DFT results

Ru_Al substitution at the (112)[11̄0] STGB in θ-CuAl₂, solute coverage 1.21 atoms/nm²; DFT-r2SCAN (remark: not checked against measurements; may include another fault beside the boundary; a lower structure may exist; a lower, rearranged form isn't counted); E_seg (best site, relative to the matching site in bulk CuAl₂, negative if bound) -1.05 eV